Calculated properties

We ran WC on B3 N2 P1 (Imm2) ((100) in-plane biaxial strain of -1.5%) and found that its computed smallest direct gap is 0.762 eV.
When Fe2 Ga3 Ru1 (P4/mmm) is calculated with DFT (r2SCAN) (remark: doubtful: it relaxed to a cell whose proportions differ from the given one's by over 8%), the density of states within about 0.2 eV of the Fermi level is 0.589 states/eV per atom, the spin polarisation near the Fermi level is -51.01 %, the shear modulus (Hill average) is 34.48 GPa, the Young's modulus (Hill average) is 96.35 GPa, the elastic constant C11 is 187.0 GPa and the elastic constant C12 is 152.3 GPa.
We ran OFR2 on Al4 As3 Ga1 P2 (R3m) (remark: doubtful: it includes the strain energy of another functional's geometry) and found that its energy of formation is -0.6 eV per atom.
We ran TM on Ag1 Ti1 (Pmma) and found that its density of states within about 0.2 eV of the Fermi level is 0.870 states/eV per atom, its mean Fermi velocity is 3.178 10⁵ m/s, its spin polarisation near the Fermi level is 15.90 % and its largest spin moment on one atom is 0.808 μB.
We ran DFT (r2SCAN) on Cu1 Li1 S1 (P6₃/mmc) and found that its energy of formation is -0.8 eV per atom.
We ran DFT (PBEsol) on Rb4PI (R-3m) and found that its volume is 49 Å³ per atom.
When Al3 Ni1 Ta2 (P6₃/mmc) is calculated with DFT (PBEsol), the bulk modulus is 180 GPa.
When Al2 As1 Sb1 (P3m1) is calculated with DFT (LDA), the energy of formation is -0.3 eV per atom.
When B2 Ga1 S1 Ti4 (P-6m2) is calculated with MACE-MPA-0 (machine-learned potential) (remark: without LO-TO splitting), the top optical phonon is 421 cm⁻¹.
When C11b Cr2Al (I4/mmm) (+2% uniaxial strain along [100]) is calculated with DFT (r2SCAN), the volume is 12 Å³ per atom.
We ran Stillinger-Weber (force field) on S3 Se2 Te1 Zn6 (P3m1) ((0001) in-plane biaxial strain of +0.75%) (remark: without LO-TO splitting) and found that its top optical phonon is 446 cm⁻¹.
We ran DFT (PBEsol) on Y3Pd2Al (P4/mmm) and found that its lowest optical phonon at the zone centre (negative if imaginary) is 67.51 cm⁻¹.